{"compound": "(0001)-oriented V4C3H surface", "space_group": "#166", "method": "r²SCAN", "E_surf [J/m^2]": 2.00}
{"compound": "(100)-oriented Bi1 Pd1 Se1 surface", "space_group": "#198", "method": "RPBE", "E_surf [J/m^2]": 0.29}
{"compound": "Y8Ni8RuBi7", "space_group": "F-43m", "system": "(001) surface", "method": "r²SCAN", "E_surf [J/m^2]": 1.09}
{"compound": "(0001)-oriented B4 Rh5 surface", "space_group": "#194", "method": "r²SCAN", "E_surf [J/m^2]": 1.84}
{"compound": "(100)-oriented As7 Ca8 F8 Mg8 O32 P1 surface", "space_group": "#5", "method": "r²SCAN", "E_surf [J/m^2]": 1.08}
{"compound": "In31TcTe16S32", "space_group": "P1", "system": "(01-1) surface", "method": "r²SCAN+rVV10", "remark": "may be polar", "E_surf [J/m^2]": 0.54}
{"compound": "KPbVO4", "space_group": "Pnma", "system": "(011) surface", "method": "r²SCAN", "E_surf [J/m^2]": 0.37}
{"compound": "(010)-oriented N3 Sr1 Zr2 surface", "space_group": "#62", "method": "r²SCAN", "E_surf [J/m^2]": 0.71}
{"compound": "(101)-oriented S2 Sc4 Se3 surface", "space_group": "#12", "method": "r²SCAN", "E_surf [J/m^2]": 0.53}
{"compound": "kotulskite (PdTe)", "system": "(10-10) surface plane", "method": "PBEsol", "E_surf [J/m^2]": 0.57}
{"compound": "Li2HgSiSe4", "space_group": "I-42m", "system": "(112) surface", "method": "r²SCAN", "E_surf [J/m^2]": 0.40}
{"compound": "K2Zn3S4", "space_group": "Ibam", "system": "(001) surface", "method": "r²SCAN+rVV10", "E_surf [J/m^2]": 0.41}
{"compound": "(01-12)-oriented C1 Ga1 Ti6 surface", "space_group": "#148", "method": "r²SCAN", "E_surf [J/m^2]": 2.04}
{"compound": "Mg2InAsN4", "space_group": "Pmn21", "system": "(010) surface", "method": "r²SCAN", "E_surf [J/m^2]": 1.35}
{"compound": "(02-21)-oriented ordered Sn0.9375Si0.0625S2 surface", "space_group": "#166", "method": "r²SCAN", "E_surf [J/m^2]": 0.40}
{"compound": "(100)-oriented Ca1 Ho2 N4 Zr1 surface", "space_group": "#42", "method": "r²SCAN", "E_surf [J/m^2]": 2.26}
{"compound": "(30-31)-oriented Ca1 Ni2 Zn3 surface", "space_group": "#191", "system": "spin-unpolarized", "method": "r²SCAN", "E_surf [J/m^2]": 1.33}
{"compound": "(11-20)-oriented Ca7 Mg4 O12 V1 surface", "space_group": "#156", "method": "r²SCAN", "E_surf [J/m^2]": 1.21}
{"compound": "Ag2HgGeTe2S2", "space_group": "P1", "system": "(001) surface", "method": "r²SCAN", "E_surf [J/m^2]": 0.22}
{"compound": "(110)-oriented ordered CdTe0.5Se0.5 surface", "space_group": "#115", "method": "r²SCAN+rVV10", "E_surf [J/m^2]": 0.47}
{"compound": "ZnAuB4C16N16", "space_group": "C2/m", "system": "(100) surface", "method": "r²SCAN+rVV10", "E_surf [J/m^2]": 0.29}
{"compound": "NbRh", "space_group": "P2/m", "system": "(110) surface", "method": "r²SCAN", "E_surf [J/m^2]": 2.39}
{"compound": "(104)-oriented Cu1 La1 Pd1 Si2 surface", "space_group": "#119", "method": "r²SCAN", "E_surf [J/m^2]": 1.34}
{"compound": "(110)-oriented Hg7 Mg8 S32 Sn1 Zn16 surface", "space_group": "#111", "method": "r²SCAN", "E_surf [J/m^2]": 0.42}
{"compound": "(110)-oriented Fe1 Mn2 Sn3 surface", "space_group": "#65", "method": "r²SCAN", "E_surf [J/m^2]": 1.06}
{"compound": "Ca5Sn3O", "space_group": "I4/mcm", "system": "(001) surface", "method": "r²SCAN", "E_surf [J/m^2]": 0.76}
{"compound": "CsLuHgTe3", "space_group": "Cmcm", "system": "(011) surface", "method": "r²SCAN+rVV10", "E_surf [J/m^2]": 0.39}
{"compound": "(100)-oriented Al1 Er2 surface", "space_group": "#62", "method": "r²SCAN", "E_surf [J/m^2]": 1.29}
{"compound": "(101)-oriented ordered Ba0.25Sr0.75Ag surface", "space_group": "#6", "method": "r²SCAN", "E_surf [J/m^2]": 0.53}
{"compound": "(110)-oriented N1 Sc1 Zr4 surface", "space_group": "#15", "method": "r²SCAN", "E_surf [J/m^2]": 1.78}
{"compound": "(221)-oriented Li1 Nd2 Si2 surface", "space_group": "#127", "method": "r²SCAN", "E_surf [J/m^2]": 1.16}
{"compound": "Y2Au2Zn15", "space_group": "R-3m", "system": "(0001) surface", "method": "r²SCAN", "E_surf [J/m^2]": 1.11}